First-principles data

GaAlBAs3 (space group Imm2) by HSE06 => calculated lowest direct bandgap 1.401 eV
gold(III) oxide (Au2O3) (space group Fdd2) by HSE06 => calculated lowest direct bandgap 2.770 eV
Zn2STe (space group P3m1), under uniaxial strain of +3% in the [0001] direction by PBEsol (remark: doubtful: the gap is so narrow that the bands may be crossed or inverted) => calculated lowest direct bandgap 0.061 eV
silver aluminate (AgAlO2) (space group Pna21), under uniaxial strain of +1.5% in the [001] direction by SCAN0 => calculated lowest direct bandgap 3.582 eV